Simulation summary

Calculations on interstitial Mg in 4H-SiC (space group P63mc) (4H polytype, charge +2, no free-carrier scattering, averaged over directions) with r²SCAN + T-matrix and Boltzmann transport (remark: this method missed its lab check on dopants that give free carriers; the defect's scattering is probably a little low) yield a lattice thermal conductivity (LTC) with 1 × 10^17 defects/cm^3 at T = 300 K of 428 W/m·K, a κ$_{lat}$(300 K) at a defect concentration of 1×10¹⁸ cm⁻³ of 424 W/m·K, a κ$_{lat}$(300 K) at a defect concentration of 1×10¹⁹ cm⁻³ of 388 W/m·K, a κ$_{ph}$ (T = 300 K, N$_{def}$ = 1 × 10²⁰ cm⁻³) of 271 W/m·K and a lattice thermal conductivity at 300 K for a defect concentration of 1 × 10²¹ cm⁻³ of 133 W/m·K.